DFT results

compound & space group & case & method & work function Φ [eV] \\
\hline
Ca2Pd2Bi & C2/c & (100) surface, 4.9 Å film & DFT (r2SCAN) & 2.86 \\